Calculated properties

| Compound | System | Functional | Remark | ΔH_diss(298 K) of the bond [kJ/mol] |
|---|---|---|---|---|
| the gas-phase reaction Fe(C6H6)(cod) → Fe(C6H6) + cod | cod: 1,5-cyclooctadiene | CCSD(T)//PBE0-D3(BJ) | not checked against measurements; the program warned about an electronic state | 274.2 |